Simulation summary

Q: What does PET-OMat-S (machine-learned potential) give for Ga₂In₂PSb₃ in P4̄m2, #115?
A: The C44 is 32.71 GPa, the Poisson's ratio from the Hill-averaged bulk and shear moduli is 0.263, the Vickers hardness predicted by an empirical model is 3.824 GPa, the polycrystalline P-wave velocity is 3.896 km s⁻¹, the transverse elastic wave velocity in the polycrystal is 2.210 km s⁻¹ and the Debye temperature from elastic constants is 233.8 K.

Task: estimate the PET-OMat-S (machine-learned potential) result for Ag₃Rb₃As₂ in R3̄m, #166.
Answer: C44 8.30 GPa, Poisson's ratio from the Hill-averaged bulk and shear moduli 0.345, polycrystalline P-wave velocity 2.387 km s⁻¹, transverse elastic wave velocity in the polycrystal 1.162 km s⁻¹ and Debye temperature from elastic constants 122.8 K

Q: What does SevenNet-l3i5 (machine-learned potential) give for Sr2Ag2CoO2Se2 in I4/mmm?
A: The C44 is 25.98 GPa, the Poisson's ratio from the Hill-averaged bulk and shear moduli is 0.304, the polycrystalline P-wave velocity is 3.999 km s⁻¹, the transverse elastic wave velocity in the polycrystal is 2.123 km s⁻¹ and the Debye temperature from elastic constants is 266.3 K.

Task: estimate the MACE-MPA-0 (machine-learned potential) result for RhTaBaO₆ in P312, #149.
Answer: C44 28.15 GPa, Poisson's ratio from the Hill-averaged bulk and shear moduli 0.327, polycrystalline P-wave velocity 4.488 km s⁻¹, transverse elastic wave velocity in the polycrystal 2.275 km s⁻¹ and Debye temperature from elastic constants 301.4 K